Calculated properties

We ran r²SCAN+rVV10 on the reaction C=C + HBr → C(Br)-CH of one molecule with one C=C bond in hydrogen-containing amorphous carbon (36 at.% H, cell formula C₉₆H₅₄) (at one 1.37 Å bond picked for a low product, with the attacked C bonded to 1 H and 2 C, and the double bond's other C to 3 C at angles of 108° and 127° to the bond, before the molecule comes) (remark: the glass is a bond-switching model) and found that its Bader charge of the attacked C is -0.10 e and its Bader charge of the double bond's other C is 0.04 e.